DFT results

- tetragonal TeMoO6 in P4/mmm, #123: GGA-PBE D_calc 4.790 g/cm3, average distance from each atom to its closest neighbor 1.901 angstrom, a-axis length 5.390 angstrom, c lattice constant 3.812 angstrom, mean Te-site bond distance (CN = 6) 1.911 angstrom
- cubic CoAg in Pm-3m, #221: GGA-PBEsol D_calc 10.18 g/cm3, average distance from each atom to its closest neighbor 2.605 angstrom, a-axis length 3.008 angstrom, mean Ag-site bond distance (CN = 8) 2.605 angstrom
- PdCo2IrGe2 in P-6m2: GGA-PBE D_calc 11.35 g/cm3, average distance from each atom to its closest neighbor 2.508 angstrom, a-axis length 4.242 angstrom, c lattice constant 5.275 angstrom, mean Ir-site bond distance (CN = 11) 2.667 angstrom
- rhombohedral TaSiC2 in R3m, #160: GGA-PBEsol D_calc 7.933 g/cm3, average distance from each atom to its closest neighbor 1.958 angstrom, a-axis length 3.193 angstrom, c lattice constant 16.58 angstrom, mean Ta-site bond distance (CN = 4) 2.072 angstrom